## NaLiAu₂Ge₂ (Imm2), neutral V_Na center, 24-atom supercell
DFT-PBEsol results
mean outward shift of the defect site's first shell of neighbours: -0.038 Å
largest shift of a host atom: 0.101 Å

## TaTiSi₂ (R3̄m), neutral V_Ta center, 28-atom supercell
DFT-PBEsol results
mean outward shift of the defect site's first shell of neighbours: -0.496 Å
largest shift of a host atom: 0.532 Å